Computed values

* amorphous HfO2 with 6.7 F per nm², reaction F* + Hf(MeCp)2Me(OMe) → OMe* + Hf(MeCp)2MeF (Hf(MeCp)2Me(OMe) = methoxo(methyl)bis(methylcyclopentadienyl)hafnium), 1.19 nm² cell: r2SCAN+rVV10 (remark: one patch of a glass that a learned potential made; the saddle may be that of another motion; the slab has a lower form) dTS(Hf–F) of the bond formed in the reaction 2.04 Å, dTS(O–Hf) of the bond formed in the reaction 2.01 Å, dTS(Hf–O) of the bond cleaved in the reaction 3.19 Å, dTS(F–Hf) of the bond cleaved in the reaction 2.10 Å, TS imaginary frequency (lower bound) 27 cm-1, ΔE_ZPE of the transition state with respect to the isolated reactants 0.08 eV